Simulation summary

| Crystal | Space group | Method | Calculated density [g/cc] | Mean nearest-neighbour distance [Å] | Unit-cell parameter a [Å] | Cell parameter along the b axis [Å] | c-axis length [Å] | ⟨d⟩ from the Bi site to its 4 NNs [Å] |
|---|---|---|---|---|---|---|---|---|
| Cd2SiGeP3Bi | P1, triclinic | hybrid DFT (HSE06) | 5.341 | 2.394 | 5.862 | 6.028 | 6.857 | 2.745 |